Task: estimate the PBEsol result for BaYCo4P4 (space group P4/mmm) (remark: without LO-TO splitting).
Answer: highest Γ-point phonon frequency 385 1/cm

Q: What does PET-MAD-S 1.6 (machine-learned potential) give for Cd4HgS3Se2 (space group Imm2) (remark: without LO-TO splitting)?
A: The highest Γ-point phonon frequency is 276 1/cm.

Q: What does EAM (force field) give for Fe3Co (space group P4/nmm) (remark: without LO-TO splitting)?
A: The highest Γ-point phonon frequency is 283 1/cm.

Q: What does PBEsol give for Fe5PtPdNi3 (space group Amm2) (remark: without LO-TO splitting)?
A: The highest Γ-point phonon frequency is 278 1/cm.

Task: estimate the MACE-MPA-0 (machine-learned potential) result for TaNbN2 (space group P-6m2) (remark: without LO-TO splitting).
Answer: highest Γ-point phonon frequency 566 1/cm

Q: What does PBEsol give for MgPb3S4 (space group R-3m) (remark: without LO-TO splitting)?
A: The highest Γ-point phonon frequency is 278 1/cm.

Task: estimate the PBEsol result for TiMoC (space group R3m) (remark: without LO-TO splitting).
Answer: highest Γ-point phonon frequency 693 1/cm

Q: What does PBEsol give for LaRu2GeN (space group Cmcm) (remark: without LO-TO splitting)?
A: The highest Γ-point phonon frequency is 821 1/cm.

Q: What does PET-MAD-S 1.6 (machine-learned potential) give for La3AuGa3Ge2 (space group P-62m) (remark: without LO-TO splitting)?
A: The highest Γ-point phonon frequency is 170 1/cm.

Task: estimate the PBEsol result for Ni4Zn3Ge (space group I4/mmm) (remark: without LO-TO splitting).
Answer: highest Γ-point phonon frequency 261 1/cm

Task: estimate the SevenNet-0+D3(BJ) (machine-learned potential) result for Sc2BiSbTe6 (space group Pm) (remark: without LO-TO splitting).
Answer: highest Γ-point phonon frequency 205 1/cm

Q: What does SevenNet-l3i5 (machine-learned potential) give for BaCaCuO3 (space group C2/m) (remark: without LO-TO splitting)?
A: The highest Γ-point phonon frequency is 489 1/cm.